ZnTe, Sn-on-Zn substitution, neutral, Sn relaxed off the site, like an interstitial beside a vacancy; DFT-HSE06; on-site IFC of Sn (softest axis) 3.2 eV/Å²; intermediate principal on-site spring constant k_mid of tin 7.0 eV/Å²; maximum principal value of the onsite force-constant tensor Φii of the tin atom 7.0 eV/Å²